Calculated properties

La2AgF8 in C2/m, (010) surface, 5.6 Å film | r2SCAN+SOC (remark: doubtful: it includes the strain energy of another functional's geometry) | surface energy: 0.48 J/m²
geikielite (MgTiO3) in R-3, Pd substituting for Mg, 1 in 8 | DFT-PBEsol | net spin moment of the cell: 2 μB | largest spin moment on one atom: 1.132 μB
ordered Hf0.5Ti0.5GeO4 in Cm, point defect N_O (site 4 of 8), substituted fraction x = 1/24 | DFT-HSE06 | lattice constant a: 10.46 Å | lattice constant b: 3.768 Å | lattice constant c: 7.554 Å | mean distance from the doped site to its 3 nearest neighbours: 1.977 Å | change in volume per atom: 0.567 %
(010) Pd2Ni3GeSi3 surface in Amm2, 21.5 Å thick | DFT-r2SCAN (remark: doubtful: it includes the strain energy of another functional's geometry) | surface energy: 1.56 J/m²
CaSb2F12 in C2, neutral O interstitial, 45-atom cell, from the pure elements | HSE06+D3(BJ) (remark: doubtful: it includes the strain energy of another functional's geometry) | formation energy: 2.71 eV
ordered Cd0.2Zn0.8Se0.2Te0.8 in Cm, point defect V_Te⁰ (site 1 of 4), supercell of 30 atoms | DFT-HSE06 | mean outward shift of the defect site's first shell of neighbours: -0.119 Å | largest shift of a host atom: 1.085 Å
ferroelectric lithium metaniobate, point defect Si_Li, substituted fraction x = 1/8 | SevenNet-0 (machine-learned potential) | substitution energy: 1.36 eV
(100) CaInAs surface in P4/nmm, 12.5 Å thick | WC | density of states within about 0.2 eV of the Fermi level: 0.299 states/eV per atom
Mg2AuSn in P4/mmm | DFT-PBEsol | calculated band gap: 0.00 eV
SrMg11Pt in P-1 | DFT-HSE06 | density of states within about 0.4 eV of the Fermi level: 0.428 states/eV per atom
LaCuZnGa2 in I-4m2, point defect V_Ga⁰, 25-atom supercell, referenced to the pure elements | r2SCAN+SOC (remark: doubtful: it includes the strain energy of another functional's geometry) | formation energy: 2.12 eV
KBaSb in P6_3/mmc, point defect Rb_Ba, substituted fraction x = 1/12 | MACE-MPA-0 (machine-learned potential) | substitution energy: 1.18 eV
SrPb2B3P3O15 in C2 | MACE-MPA-0 (machine-learned potential) | highest zone-centre vibration of the computed cell: 1118 cm⁻¹ | energy of mixing from PbBPO5 and SrBPO5 in the P3221 structure: -0.141 meV/atom
(110) MgCuP surface in F-43m, 8.2 Å thick | DFT-HSE06 | calculated band gap: 1.15 eV
TiVGe in P4/nmm | DFT-HSE06 | calculated band gap: 0.00 eV
LaYb3S6 in P2_1/m, point defect As_S (site 1 of 6), substituted fraction x = 1/24 | mBEEF (remark: doubtful: it includes the strain energy of another functional's geometry) | substitution energy: 9.45 eV